DFT results

1. VTiSi4 [F222, No. 22]: LDA DOS near EF (about ±0.4 eV) 0.369 states/eV per atom
2. NbTi3N4 [Cmmm, No. 65]: LDA DOS near EF (about ±0.4 eV) 0.441 states/eV per atom
3. AuAg [P63/mmc, No. 194]: LDA DOS near EF (about ±0.4 eV) 0.274 states/eV per atom, ω_max(Γ) of the simulation cell 176.9 cm-1, alloy formation energy referenced to the P63/mmc phases of gold and silver -43.04 meV/atom
4. Ti3Cr3Al2C4 [P3m1]: r2SCAN DOS near EF (about ±0.4 eV) 0.402 states/eV per atom, electron spin polarization in an energy window around EF 29.49 %, maximum site-projected spin moment 2.232 μ_B